optB88-vdW on rev-vdW-DF2 geometries gives an ordered monolayer of the phosphonic acid C6H2F5O3P (R-PO(OH)2 → RPO3H* + ½ H2, R = pentafluorophenyl) on bare Mo(110) (3.58 molecules per nm², 2 per cell) (remark: this kind of calculation missed its lab check; such changes were mostly too negative; noisy by about 0.05 eV) a change in work function on coating of -0.76 eV.
r2SCAN gives Ge at the Si position (Ge_{Si}) in TiSi2 (titanium disilicide) (Cmcm) (most stable of the symmetry-inequivalent sites, chemical-potential limits from the pure elements or the onset of spontaneous vacancies, other compounds neglected) (remark: not checked against measurements) a solution energy (Ti-rich, Ge from bulk Ge) of -0.38 eV and a solution energy (Si-rich, Ge from bulk Ge) of 0.32 eV.
PBEsol ΔSCF on r2SCAN+rVV10 geometries predicts that a Cl atom (bonded to Ga of the surface; accepting an H bond from N) of reacted SiMe3Cl (split into C3H9FSi (with F from the slab, with no bond to the surface) and Cl (on Ga)) on GaN(10-10), with one F on each top Ga and one H on each top N (adsorbate coverage of 1.01 per nm²) (remark: its lab check passed, but had no case like this; other products may be lower) has a core-level Cl 2p3/2 binding energy (from the vacuum level of the adsorbate-free surface, calibrated to one measured line) of 204.97 eV.
rev-vdW-DF2 gives the reaction cyclo[C(CCH2)CCHCHCH]* → cyclo[CCCHCHCH]* + CH2C* on Co/Si-terminated CoSi2(110) (remark: not checked against measurements; the surface itself rearranges) a reaction energy (each species adsorbed separately) of 0.45 eV.
ωB97X-D3(BJ) predicts that gaseous ScH(OiPr)2 (name: hydridodiisopropoxoscandium) has a zero-point energy of 5.495 eV.
HSE06 gives the complex formed by Si at the Al position and Y at the Al position (Si_{Al}–Y_{Al}) in AlN (aluminium nitride) (global-minimum configuration found for each charge state) (remark: not checked against measurements) a lowest principal value of the elastic dipole (positive if it expands the crystal) (charge 0) of 12.4 eV, a middle principal value of the elastic dipole (positive if it expands the crystal) (charge 0) of 12.7 eV and a highest principal value of the elastic dipole (positive if it expands the crystal) (charge 0) of 17.3 eV.
ωB97X-D3(BJ) predicts that the gas-phase protolysis Pt(CH3)(NH2)(cod) + NH3 → Pt(NH2)2(cod) + CH4 (cod: 1,5-cyclooctadiene) has a reaction entropy at 298 K and 1 bar of -21.5 J/(mol K) and a zero-point contribution to the reaction enthalpy of 0.8 kJ/mol.
BEEF-vdW on rev-vdW-DF2 geometries gives an ordered monolayer of the phosphonic acid C2H7O3P (R-PO(OH)2 → RPO3H* + ½ H2, R = ethyl) on adsorbate-free Cu(111) surface (remark: not checked against measurements; a small difference, which magnifies errors) a reaction energy per added molecule (on going from 4.55 to 5.21 per nm², negative if favourable) of 0.5 eV.
rev-vdW-DF2 on r2SCAN+rVV10 geometries gives one CO2 molecule in amorphous GeS2 (at one cell's bottleneck, centred 1.87 Å from the nearest atom of the undisturbed glass, closest contact O to S 2.87 Å) (remark: not checked against measurements; a learned potential made the glass; a structure isn't fully relaxed) a barrier to diffusion (highest point of the easiest path through the glass, relative to the lowest site) of 0.75 eV.
PBEsol predicts that wz-ZnS with a cation-site Cd concentration of 16.7% (zero stress, single Zn40Cd8S48 SQS, homogeneous polarization switching via the nonpolar h-BN-like phase) (remark: the same calculation in r2SCAN+rVV10 missed its lab check; real films switch at far lower fields) has an intrinsic coercive field from the path's steepest slope (forward) of 36.6 MV/cm and an intrinsic coercive field from the path's steepest slope (backward) of 36.6 MV/cm.
DD-RSH-CAM predicts that W on Al's site in GaAl3P4 (P-43m) (an ordered alloy) (remark: a charge may not be stable) has a highest stable charge of 2 e.
CCSD(T)//ωB97X-D3(BJ) predicts that the gas-phase ion-pair formation e⁻ + AlCl2(OtBu) → AlCl2⁻ + OtBu⁺ (rearranged) + e⁻ (remark: not checked against measurements) has a thermochemical threshold energy at 0 K of 8.63 eV.
r2SCAN+rVV10 gives the band of the O-H stretch of hydrogen-bonded OH bonded to two Al and Ru (the lower in wavenumber of 2 such; one mode per cell) at the reacting site after the step O-H* + RuCp2 → O-Ru(C5H5)* + CpH on surface-hydroxylated α-Al2O3(0001) with bridge-bonded OH at an areal density of 15.3 nm⁻² (1.4 nm² supercell) (remark: not checked against measurements; the product may have lower forms) an infrared intensity (per cell, field normal to the surface) of 9.7 km/mol.
r2SCAN+rVV10 predicts that single Sn atom on free-standing monolayer 1H-MoTe2 with a single Mo vacancy (at its energetically most favourable site) has a distance from the sheet's mid-plane of 0.00 Å, a Bader charge of Sn of 0.86 e, a Hirshfeld moment of Sn of 0.00 μB, a net spin moment of 0.0 μB and a shortest Sn-Te distance of 2.89 Å.
PBEsol on rescaled r2SCAN geometries predicts that a free-standing 1.09 nm thick (111) film of Al2Sc (Fd-3m) (9 atomic layers, both faces Al-terminated and cut 1.64 Å above the next Sc layer) has a density of states at the Fermi level of 0.602 states/(eV atom).
optB88-vdW on rev-vdW-DF2 geometries predicts that an ordered monolayer of the phosphonic acid C11H25O4P (R-PO(OH)2 → RPO3H* + ½ H2, R = 11-hydroxyundecyl) on adsorbate-free Ir(111) surface (areal density 4.49 nm⁻², 2-molecule supercell) (remark: this kind of calculation missed its lab check; such changes were mostly too negative; noisy by about 0.05 eV) has a change in work function on coating of -2.99 eV.
r2SCAN ΔSCF on r2SCAN+rVV10 geometries gives a Si atom (in SiH; bonded to H, and to 4 Ta of the surface) of reacted SiH4 (split into SiH (on Ta) and 3 × H (on Ta)) on bare Ta(110) slab (adsorbate coverage of 0.81 per nm²) (remark: not checked against measurements; other products may be lower) a core-level Si 2p3/2 binding-energy shift (relative to Si bonded to 4 H in gaseous SiH4, after adding the adsorbate-free surface's work function) of -3.99 eV, an initial-state part of the Si 2p3/2 shift (relative to Si bonded to 4 H in gaseous SiH4, after adding the adsorbate-free surface's work function) of 0.18 eV and a final-state (screening) part of the Si 2p3/2 shift (relative to Si bonded to 4 H in gaseous SiH4, after adding the adsorbate-free surface's work function) of -4.17 eV.
r2SCAN gives an O atom (bonded to 3 In; to 4 In without the defect; 3.67 Å from the defect) at interstitial H (charge -1; as a hydroxyl; nearest metals In at 2.5 Å, In at 2.5 Å, In at 2.6 Å, In at 2.9 Å and In at 2.9 Å) in amorphous ternary oxide containing indium and zinc in a mole ratio of 5 to 1 (remark: not checked against measurements; a learned potential made the glass; the structure isn't a minimum in HSE06; it may ionize in a larger cell; metals trap two of the electrons, and in HSE06 such forms are almost never as stable as charge +1; includes a lasting rearrangement of the glass; without the cell's charged background, about 0.2 eV higher per unit of positive charge; with the core hole its sign may differ) an initial-state O 1s binding-energy shift (relative to its element's mean in the defect-free film) of -0.06 eV and an initial-state O 1s binding-energy shift (relative to the same atom without the defect) of 0.00 eV.
rev-vdW-DF2 gives the band of the rock of CH3 bonded to Si (mixed with the antisymmetric Si-C stretch of CH3 bonded to Si; the 2nd highest in wavenumber of 3 such; 2 modes per cell) at the reacting site after the step SiMe3Cl → SiMe3* + Cl* on adsorbate-free monoclinic HfO2(-111) (1.3 nm² supercell) (remark: such values missed their lab check in r2SCAN+rVV10; the product may have lower forms) a harmonic wavenumber (intensity-weighted mean) of 739 cm-1.
HSE06 ΔSCF on r2SCAN+rVV10 geometries predicts that a Cl atom (bonded to Mo, and to Ti of the surface; Cl-Mo 2.86 Å, Cl-surface Ti 2.39 Å) of intact adsorbed MoOCl4 on clean anatase TiO2(101) (adsorbate coverage of 0.86 per nm²) (remark: not checked against measurements; partly dissociated, with a bond stretched by over 18%; at best metastable, as a reacted form is lower) has a core-level Cl 2p3/2 binding-energy shift (relative to Cl bonded to Mo in gaseous MoOCl4) of -2.42 eV.
PBEsol ΔSCF on r2SCAN+rVV10 geometries gives a surface O atom (bonded to H and Zr, and to Al of the adsorbate; 0.9 Å above the adsorbate-free surface's top heavy atom) beside intact adsorbed AlEt3 on hydroxylated m-ZrO2(-111) at a bridging OH coverage of 4.5 nm⁻² (adsorbate coverage of 0.75 per nm²) (remark: its lab check passed, but had no case like this; a bond of the surface opens) a core-level O 1s binding energy (from the vacuum level of the adsorbate-free surface, calibrated to one measured line) of 536.47 eV and a core-level O 1s binding-energy shift (relative to the substrate's own line) of 1.64 eV.
DD-PBE0 on HSE06 geometries gives the complex formed by Al at the Si position and an O monovacancy (Al_{Si}–V_{O}) in HfSiO4 (hafnium orthosilicate) (I4_1/amd) (charge 0, spin 1/2, about Cs symmetry, nucleus: Hf with 8 O at 2.11 to 2.28 Å, 3.63 Å from the atom with the most spin) a net spin on the atom (in its Voronoi cell) of 0.007 electrons.
HSE06 predicts that the complex formed by F at the O position and interstitial F (F_{O}–F_{i}) in InGaZnO4 (indium gallium zinc oxide) (P2/m) (cation-ordered structure, O site coordinated by 2 Ga + 2 Zn (mean distance 1.99 Å), total magnetic moment 1 μB for q = +1 and 0 μB for q = 0) has a mass-weighted displacement ΔQ between the charge states (+1/0) of 3.96 amu^½ Å and a largest displacement of an atom between the charge states (+1/0) of 0.40 Å.
LAK on r2SCAN geometries gives an In atom (bonded to 6 O; 3.03 Å from the defect) at an O vacancy with one H 3.7 Å away (charge -1; as H on metal; the missing O was bonded to 2 In and 2 Zn; the metals nearest to the vacant site are Zn at 1.8 Å, In at 2.0 Å, Zn at 2.3 Å, In at 2.7 Å and In at 3.4 Å) in In-Ga-Zn oxide (amorphous, 5:1:6 metal atomic ratio) (remark: such values missed their lab check, which had only other elements; a learned potential made the glass; it may ionize in a larger cell; metals trap two of the electrons, and in HSE06 such forms are almost never as stable as charge +1) a quadrupole coupling C_Q of ¹¹⁵In of 174 MHz.